First-principles data

## the 180° domain wall on (010) in polar orthorhombic (Pca21) Zr0.750Ti0.250O2, with the tetragonal pattern reversed and the polar layers in register, which is locally Pbca, one random arrangement of 168 sites
r²SCAN+rVV10 results
remark: not checked against measurements
σDW: 35 mJ/m²
mean barrier for the wall to move one step, held flat (with oxygen crossing the cation plane): 214 mJ/m²

## 180° polarization domain wall on (11-20) in wurtzite-structure Al0.750Mg0.125Ti0.125N, armchair 180° wall, one random site decoration, 240 sites
HSE06 on r²SCAN+rVV10 geometries results
remark: not checked against measurements
σDW: 247 mJ/m²
mean energy barrier for one-step propagation of a planar domain wall: 212 mJ/m²

## 180° polarization domain wall on (10-10) in wurtzite-structure Al0.917Y0.083N, zigzag inversion domain boundary (IDB*), single random configuration of 216 sites
PBEsol on r²SCAN+rVV10 geometries results
remark: not checked against measurements
σDW: 180 mJ/m²
mean energy barrier for one-step propagation of a planar domain wall: 481 mJ/m²

## 180° domain wall on the (100) plane of Pca2_1 ZrO2, with the tetragonal pattern reversed and the polar layers in register, strained across the polar axis by 0% along a and +1.5% along b
r²SCAN+rVV10 results
remark: not checked against measurements
σDW: 262.5 mJ/m²
collective domain-wall motion barrier (one step, O crossing the cation plane): 19.0 mJ/m²
field that removes the barrier for the whole wall to move at 0 K (with oxygen crossing the cation plane): 2.1 MV/cm
ΔP across the domain wall (oxygen crossing the cation plane): 134.4 μC cm⁻²
interfacial expansion normal to the DW: -7 pm

## 180° polarization domain wall on (10-10) in wurtzite-structure Al0.926Zn0.037Hf0.037N, zigzag inversion domain boundary (IDB*), single random configuration of 216 sites
PBEsol on r²SCAN+rVV10 geometries results
remark: not checked against measurements
σDW: 228 mJ/m²
mean energy barrier for one-step propagation of a planar domain wall: 446 mJ/m²

## the 180° domain wall on (10-10) in wurtzite Al0.833Sc0.167N, the zigzag inversion boundary IDB*, one random arrangement of 216 sites
HSE06 on r²SCAN+rVV10 geometries results
remark: not checked against measurements
σDW: 197 mJ/m²
mean energy barrier for one-step propagation of a planar domain wall: 461 mJ/m²

## 180° polarization domain wall on (21-30) in wurtzite-structure SiC, IDB* inversion domain boundary, kinks every 2½ unit cells, wall step by motion of these kinks, biaxial strain of +4% normal to the c axis
DFT-PBEsol results
remark: not checked against measurements
σDW: 427.1 mJ/m²
domain-wall sideways-motion barrier per unit area (entire wall advancing one step): 300.0 mJ/m²
difference in polarization between the domains on either side of the wall: 351.0 μC cm⁻²

## (10-10) 180° domain wall in R3c LiTaO3, X wall, +3% biaxial strain in the (0001) plane
DFT-PBEsol results
remark: not checked against measurements
σDW: 63.2 mJ/m²
domain-wall sideways-motion barrier per unit area (entire wall advancing one step): 6.9 mJ/m²
difference in polarization between the domains on either side of the wall: 107.3 μC cm⁻²

## 180° polarization domain wall on (10-10) in wurtzite-structure Al0.926Ca0.037Si0.037N, zigzag inversion domain boundary (IDB*), single random configuration of 216 sites
LDA on r²SCAN+rVV10 geometries results
remark: not checked against measurements
σDW: 240 mJ/m²
mean energy barrier for one-step propagation of a planar domain wall: 520 mJ/m²

## 180° domain wall on the (100) plane of Pca2_1 HfO2, tetragonal pattern kept, polar layers shifted by half a cell, -2% biaxial strain perpendicular to the polar axis
r²SCAN+rVV10 results
remark: not checked against measurements
σDW: 604.1 mJ/m²
barrier for the whole wall to move one step, with oxygen staying in its cation tetrahedron: 8.1 mJ/m²
polarization step across the wall, oxygen staying in its cation tetrahedron: 120.4 μC cm⁻²
interfacial expansion normal to the DW: 8 pm

## 180° DW on (110) in tetragonal PbTiO3, equibiaxial strain of +2% transverse to the polar axis
DFT (r2SCAN) results
remark: not checked against measurements; the wall didn't survive in r2SCAN+rVV10
σDW: 199.6 mJ/m²
domain-wall sideways-motion barrier per unit area (entire wall advancing one step): 128.4 mJ/m²

## the 180° domain wall on (11-20) in wurtzite Al0.750Mg0.125Hf0.125N, the armchair inversion boundary, one random arrangement of 240 sites
LDA on r²SCAN+rVV10 geometries results
remark: not checked against measurements
σDW: 267 mJ/m²
mean energy barrier for one-step propagation of a planar domain wall: 186 mJ/m²

## 180° polarization domain wall on (11-20) in wurtzite-structure Al0.917Lu0.083N, armchair 180° wall, one random site decoration, 240 sites
r²SCAN+rVV10 results
remark: not checked against measurements
σDW: 260 mJ/m²
mean energy barrier for one-step propagation of a planar domain wall: 279 mJ/m²

## 180° polarization domain wall on (11-20) in wurtzite-structure Al0.833Sc0.083Y0.083N, armchair 180° wall, one random site decoration, 240 sites
LDA on r²SCAN+rVV10 geometries results
remark: not checked against measurements
σDW: 250 mJ/m²
mean energy barrier for one-step propagation of a planar domain wall: 223 mJ/m²

## 180° polarization domain wall on (21-30) in wurtzite-structure LiI, IDB* inversion domain boundary, kinks every 2½ unit cells, wall step by motion of these kinks, biaxial strain of +3% normal to the c axis
HSE06 on r²SCAN+rVV10 geometries results
remark: not checked against measurements
σDW: 17.1 mJ/m²
domain-wall sideways-motion barrier per unit area (entire wall advancing one step): 13.7 mJ/m²

## the 180° domain wall on (10-10) in wurtzite CdS, the zigzag inversion boundary IDB*
DFT (r2SCAN) results
remark: not checked against measurements
σDW: 103.8 mJ/m²
domain-wall sideways-motion barrier per unit area (entire wall advancing one step): 171.6 mJ/m²
difference in polarization between the domains on either side of the wall: 104.7 μC cm⁻²

## 180° DW on (100) in tetragonal PbTi0.667Hf0.333O3, 180-site random alloy, single realization
r²SCAN+rVV10 results
remark: not checked against measurements; the walls aren't all flat
σDW: 124 mJ/m²

## 180° DW on (100) in tetragonal PbTi0.583Zr0.417O3, 180-site random alloy, single realization
PBEsol on r²SCAN+rVV10 geometries results
remark: not checked against measurements
σDW: 132 mJ/m²

## 180° polarization domain wall on (11-20) in wurtzite-structure GaN, armchair 180° wall, a-lattice strained biaxially by +5%, ⊥ Ps
LDA on r²SCAN+rVV10 geometries results
remark: not checked against measurements
σDW: 291 mJ/m²
domain-wall sideways-motion barrier per unit area (entire wall advancing one step): 227.0 mJ/m²

## 180° domain wall on the (100) plane of Pca2_1 Hf0.5Zr0.5O2, with the tetragonal pattern kept and the polar layers in register, cations ordered in planes that alternate along c
HSE06 on r²SCAN+rVV10 geometries results
remark: not checked against measurements; the cell's two walls differ
σDW: 197.5 mJ/m²
barrier for the whole wall to move one step, with oxygen staying in its cation tetrahedron: 102.8 mJ/m²

## 180° polarization domain wall on (11-20) in wurtzite-structure InN, armchair 180° wall, a-lattice strained biaxially by -2%, ⊥ Ps
HSE06 on r²SCAN+rVV10 geometries results
remark: not checked against measurements
σDW: 262.2 mJ/m²
domain-wall sideways-motion barrier per unit area (entire wall advancing one step): 260.4 mJ/m²

## the 180° domain wall on (31-40) in wurtzite AlP, an IDB* with a kink every 3½ cells, whose step moves those kinks, at +3% biaxial strain across the polar axis
r²SCAN+rVV10 results
remark: not checked against measurements
σDW: 190.7 mJ/m²
domain-wall sideways-motion barrier per unit area (entire wall advancing one step): 104.4 mJ/m²
Ec for barrierless motion of the whole domain wall (0 K): 26 MV/cm
difference in polarization between the domains on either side of the wall: 173.4 μC cm⁻²

## 180° domain wall on the (010) plane of Pca2_1 Hf0.875Ti0.125O2, tetragonal mode changing sign across the wall, no offset between polar layers, locally Pbca, one random occupation of a 168-site cell
r²SCAN+rVV10 results
remark: not checked against measurements
σDW: -24 mJ/m²
mean barrier for the wall to move one step, held flat (with oxygen crossing the cation plane): 222 mJ/m²

## 180° polarization domain wall on (21-30) in wurtzite-structure Ga0.870Sc0.130N, stepped IDB* (a kink each 2½ cells), propagating through movement of those kinks, one randomly drawn configuration (216 sites)
LDA on r²SCAN+rVV10 geometries results
remark: not checked against measurements
σDW: 309 mJ/m²

## 180° polarization domain wall on (10-10) in wurtzite-structure Al0.917La0.083N, zigzag inversion domain boundary (IDB*), single random configuration of 216 sites
LDA on r²SCAN+rVV10 geometries results
remark: not checked against measurements
σDW: 170 mJ/m²
mean energy barrier for one-step propagation of a planar domain wall: 537 mJ/m²

## 180° DW on (100) in tetragonal PbTi0.833Zr0.167O3, 180-site random alloy, single realization
PBEsol on r²SCAN+rVV10 geometries results
remark: not checked against measurements; the walls aren't all flat
σDW: 165 mJ/m²
mean energy barrier for one-step propagation of a planar domain wall: 78 mJ/m²

## 180° domain wall on the (010) plane of Pca2_1 Hf0.964Si0.036O2, tetragonal mode changing sign across the wall, no offset between polar layers, locally Pbca, one random occupation of a 168-site cell
r²SCAN+rVV10 results
remark: not checked against measurements; a lower form on the path isn't counted
σDW: -18 mJ/m²

## the 180° domain wall on (11-20) in wurtzite Ga0.683Sc0.317N, the armchair inversion boundary, one random arrangement of 240 sites
LDA on r²SCAN+rVV10 geometries results
remark: not checked against measurements
σDW: 269 mJ/m²
mean energy barrier for one-step propagation of a planar domain wall: 180 mJ/m²

## 180° polarization domain wall on (10-10) in wurtzite-structure Al0.833Mg0.083Hf0.083N, zigzag inversion domain boundary (IDB*), single random configuration of 216 sites
r²SCAN+rVV10 results
remark: not checked against measurements
σDW: 214 mJ/m²

## 180° polarization domain wall on (21-30) in wurtzite-structure BeO, kinked IDB*, kink spacing 2½ cells, migrating by kink motion
r²SCAN+rVV10 results
remark: not checked against measurements
σDW: 258.3 mJ/m²
domain-wall sideways-motion barrier per unit area (entire wall advancing one step): 195.3 mJ/m²
Ec for barrierless motion of the whole domain wall (0 K): 33 MV/cm
difference in polarization between the domains on either side of the wall: 248.6 μC cm⁻²

## 180° polarization domain wall on (21-30) in wurtzite-structure MgS, kinked IDB*, kink spacing 2½ cells, migrating by kink motion
DFT (r2SCAN) results
remark: not checked against measurements
σDW: 94.8 mJ/m²
domain-wall sideways-motion barrier per unit area (entire wall advancing one step): 68.3 mJ/m²
difference in polarization between the domains on either side of the wall: 108.9 μC cm⁻²

## 180° polarization domain wall on (11-20) in wurtzite-structure Zn0.750Ca0.250O, armchair 180° wall, one random site decoration, 240 sites
HSE06 on r²SCAN+rVV10 geometries results
remark: not checked against measurements
σDW: 138 mJ/m²
mean energy barrier for one-step propagation of a planar domain wall: 85 mJ/m²